| Formula | Space group | System | experiment | Theory | Remark | Surface energy [J/m2] |
|---|---|---|---|---|---|---|
| (100) NaAlGe surface | P4/nmm, No. 129 | 6.2 Å thick | - | SevenNet-l3i5 (machine-learned potential) | - | 0.46 |
| YScAlN3 | P3m1 | (11-20) surface, 6.4 Å film | - | PBE | doubtful: it includes the strain energy of another functional's geometry | 1.96 |
| (010) orthorhombic TiNiSi surface | - | 7.3 Å thick | - | LDA | doubtful: it includes the strain energy of another functional's geometry | 3.04 |
| (11-20) CdZnTe2 surface | P3m1, No. 156 | 6.8 Å thick | - | PET-OMAD-S+D3(BJ) (machine-learned potential) | - | 0.48 |
| (0001) ilmenite-type LiTaO3 surface | R-3, No. 148 | 9.7 Å thick | - | MACE-MPA-0 (machine-learned potential) | - | 0.30 |
| TiWNi2 | P4/mmm | (110) surface, 3.7 Å film | - | SevenNet-l3i5 (machine-learned potential) | - | 2.22 |
| (100) TiPtSiGe surface | Pmn21, No. 31 | 5.4 Å thick | - | PBE | - | 1.48 |
| RbLuOS | R3m | (11-20) surface, 3.7 Å film | - | r2SCAN | doubtful: it includes the strain energy of another functional's geometry | 0.34 |
| (100) Pt3Pd2 surface | C2/m, No. 12 | 12.0 Å thick | - | WC | doubtful: it includes the strain energy of another functional's geometry | 1.85 |
| (11-20) ZrNbBSi surface | R3m, No. 160 | 6.8 Å thick | - | WC | doubtful: it includes the strain energy of another functional's geometry | 2.62 |
| (10-10) ZrN surface | P63/mmc, No. 194 | 5.5 Å thick | - | r2SCAN | doubtful: it includes the strain energy of another functional's geometry | 1.62 |
| (11-20) CoAgCu2 surface | P-6m2, No. 187 | 5.2 Å thick | - | r2SCAN | doubtful: it includes the strain energy of another functional's geometry | 1.44 |
| wurtzite BP | P63mc | (11-20) surface, 4.7 Å film | - | PBE+D3(BJ) | doubtful: it includes the strain energy of another functional's geometry | 2.18 |
| (100) Cd3STe2 surface | I-4m2, No. 119 | 9.1 Å thick | - | LDA | doubtful: it includes the strain energy of another functional's geometry | 0.42 |
| (001) B11 ZrAg surface | P4/nmm, No. 129 | 19.6 Å thick | - | r2SCAN | - | 2.49 |
| (001) CoB surface | Pnma, No. 62 | 3.9 Å thick | - | PBEsol | - | 3.50 |
| (001) ZrGeSi surface | C2/c, No. 15 | 6.8 Å thick | - | PBE | doubtful: it includes the strain energy of another functional's geometry | 1.54 |
| lithium niobite (LiNbO2) | - | (11-20) surface, 5.8 Å thick | - | PBE | doubtful: it includes the strain energy of another functional's geometry | 2.30 |
| (010) HfZrTiN3 surface | Imm2, No. 44 | 4.5 Å thick | - | MACE-MPA-0 (machine-learned potential) | - | 1.36 |
| (0001) Fe2O3 surface | R-3c, No. 167 | 8.9 Å thick | Fe2O3 (haematite, R-3c): mean surface energy = 1.357 J/m² (surface free energy in vacuo) | LDA | doubtful: it includes the strain energy of another functional's geometry | 2.13 |
| (100) TiGeSi surface | Fdd2, No. 43 | 3.7 Å thick | - | PET-OMAD-S (machine-learned potential) | - | 1.84 |
| (001) Ga2Al2GeO8 surface | C2/m, No. 12 | 7.6 Å thick | - | PBEsol | - | 1.37 |
| (10-10) wurtzite GaAs surface | - | 7.0 Å thick | GaAs (F-43m): surface energy = 0.87 J/m² ((110) face, fracture energy, fracture experiments) | PBE | - | 0.47 |
| (11-20) AgCuAl3 surface | P3m1, No. 156 | 6.3 Å thick | - | PBEsol | - | 0.99 |
| (010) InAl2P3 surface | Imm2, No. 44 | 11.9 Å thick | - | PBE | doubtful: it includes the strain energy of another functional's geometry | 0.89 |
| α-cristobalite SiO2 | P43212 | (100) surface, 5.0 Å film | SiO2 (amorphous): mean surface energy = 0.27 J/m² (surface enthalpy) | r2SCAN | - | 0.79 |
| (010) Mg2SnO4 surface | Pbam, No. 55 | 9.8 Å thick | - | SevenNet-l3i5 (machine-learned potential) | - | 0.87 |
| (001) Mo2Re surface | Fmmm, No. 69 | 19.9 Å thick | - | PBE | - | 2.95 |
| (100) Ba3Ge2 surface | P43212, No. 96 | 9.4 Å thick | - | PBE | doubtful: it includes the strain energy of another functional's geometry | 0.49 |
| Fe2Pt3Ni | P2/m | (001) surface, 19.8 Å film | - | PBE | - | 1.79 |
| (10-10) Hg3Zn2CdS3Se3 surface | P31m, No. 157 | 12.4 Å thick | - | MACE-MPA-0 (machine-learned potential) | - | 0.18 |
| (111) fluorite-type CoSi2 surface | Fm-3m, No. 225 | 15.3 Å thick | - | WC | doubtful: it includes the strain energy of another functional's geometry | 1.65 |